Computed values

the gas-phase dissociation PtCl2(tmeda) → PtCl(tmeda) + Cl (tmeda: tetramethylethylenediamine) was studied in PBE0-D3(BJ)//ωB97X-D3(BJ) (remark: not checked against measurements), where its D_0 equals 4.04 eV.

the gas-phase dissociation LaCl2(NEtMe) → LaCl(NEtMe) + Cl was studied in CCSD(T)//ωB97X-D3(BJ) (remark: not checked against measurements), where its D_0 equals 5.37 eV.